crystal, space group, measured, method, result
B1 F2 N3 Sr4, R-3m, -, r²SCAN+rVV10, theoretical density 4.11 g/cm³; formation energy ΔE_cp relative to the most competing phases 83 meV/atom; cohesive energy 5.04 eV/atom
niobium oxytrichloride, Pna21, NbOCl3 (P42/mnm): formation enthalpy -879.5 kJ/mol (298 K), r2SCAN meta-GGA, formation enthalpy -1.89 eV/atom